DFT results

PBE gives a neutral missing Ga atom (next to 8 Ga, 3 Nb and 1 V) in NbVGa<sub>6</sub> (C2/m) (24-atom cell, from the pure elements) (remark: doubtful: it includes the strain energy of another functional's geometry) an energy of formation of 1.00 eV.